crystal & case & theory & remark & electron affinity (from the bulk band edge, polarization's positive face) [eV] & electron affinity (from the bulk band edge, polarization's negative face) [eV] \\
\hline
free-standing (101) slab of polar orthorhombic (Pca21) Hf0.5Zr0.5O2 with 8 cation layers & polarization along the c axis, alternating Hf/Zr layers, coverage of 1 HF per 37 Å² on each surface & r²SCAN+rVV10 & not checked against measurements; it may have no barrier to the lower form; sensitive to the arrangement of H; only metastable; the k-mesh can miss a band edge & 2.19 & 4.40 \\